First-principles data

1. monoclinic hafnium oxide, Au on the Hf site (AuHf), net spin 1 μB at charge -2 and 0 μB at charge -3: HISS + one-dimensional multiphonon theory with HSE06 coupling (remark: it has rearranged away from the named sites; the carrier changes its orbital on the way; one vibration describes it poorly; the host also self-traps holes; from an extrapolated curve; near or past the s-wave limit, so it only shows fast capture; depends on where the coupling is taken; such values missed their lab check badly, and real capture can be far faster) direct MPE hole capture cross section at room temperature (initial charge -3) 3.5e-16 cm²
2. InGaZnO₄ (IGZO) (P2/m, monoclinic), Se on the O site (SeO), with its cations ordered, on the O site with 2 Ga + 2 Zn neighbours at a mean 2.03 Å, net spin 0 μB at charge +2 and 1 μB at charge +1: HSE06 + one-dimensional multiphonon theory (remark: one charge is never the lowest (negative U); one vibration describes it poorly; such values missed their lab check badly, and real capture can be far faster) direct MPE hole capture cross section at room temperature (initial charge +1) 7.7e-21 cm², direct MPE hole capture cross section at 150 K (initial charge +1) 3e-23 cm², direct MPE hole capture cross section at 450 K (initial charge +1) 7.9e-20 cm², hole capture coefficient C_p at room temperature by direct multiphonon capture, initial charge state +1 6.2e-14 cm³/s, E_a of the hole-capture cross-section σ_p(T) around 300 K (initial charge state q = +1) 0.17 eV
3. wurtzite GaN (P63mc), Pd on Ga's site, net spin 2 μB at charge +1 and 3 μB at charge 0: r²SCAN + one-dimensional multiphonon theory with HSE06 coupling (remark: the carrier changes its orbital on the way; from an extrapolated curve; such values missed their lab check badly, and real capture can be far faster) direct MPE hole capture cross section at room temperature (initial charge 0) 1.2e-16 cm²
4. beta-silicon nitride, O at an interstitial site (Oᵢ), net spin 1 μB at charge -1 and 0 μB at charge -2: HSE06 + one-dimensional multiphonon theory (remark: one charge is never the lowest (negative U); the carrier changes its orbital on the way; one vibration describes it poorly; from an extrapolated curve; near or past the s-wave limit, so it only shows fast capture; such values missed their lab check badly, and real capture can be far faster) direct MPE hole capture cross section at room temperature (initial charge -2) 1.6e-13 cm², direct MPE hole capture cross section at 150 K (initial charge -2) 3.5e-13 cm², direct MPE hole capture cross section at 450 K (initial charge -2) 9.4e-14 cm², hole capture coefficient C_p at room temperature by direct multiphonon capture, initial charge state -2 1.8e-06 cm³/s, E_a of the hole-capture cross-section σ_p(T) around 300 K (initial charge state q = -2) -0.03 eV
5. 4H-silicon carbide, Fe at an interstitial site (Feᵢ), net spin 2 μB at charge +2 and 3 μB at charge +1, in a metastable form at charge +2: DD-r²SCAN + one-dimensional multiphonon theory with HSE06 coupling (remark: a lower electronic state was found; such values missed their lab check badly, and real capture can be far faster) direct MPE hole capture cross section at room temperature (initial charge +1) 7e-18 cm²
6. α-quartz SiO2 (P3221), interstitial Li, net spin 0 μB at charge +1 and 1 μB at charge 0: DD-r²SCAN + one-dimensional multiphonon theory with HSE06 coupling (remark: one charge is never the lowest (negative U); from an extrapolated curve; other routes probably dominate; such values missed their lab check badly, and real capture can be far faster) direct nonradiative multiphonon electron capture cross section at room temperature, initial charge state +1 7.4e-16 cm²
7. diamond cubic silicon (Fd3̄m, cubic), substitutional Rh impurity (RhSi), net spin 0 μB at charge +1 and 1 μB at charge 0: HSE06 + one-dimensional multiphonon theory (remark: from an extrapolated curve; other routes probably dominate; such values missed their lab check badly, and real capture can be far faster) direct nonradiative multiphonon electron capture cross section at room temperature, initial charge state +1 1.4e-17 cm², direct nonradiative multiphonon electron capture cross section at T = 150 K, initial charge state +1 2.7e-19 cm², direct nonradiative multiphonon electron capture cross section at T = 450 K, initial charge state +1 9.5e-17 cm², nonradiative electron capture coefficient at room temperature, direct multiphonon emission, for a center initially in charge state +1 2.9e-10 cm³/s, thermal activation energy of σ_n near 300 K, electron capture at q = +1 0.14 eV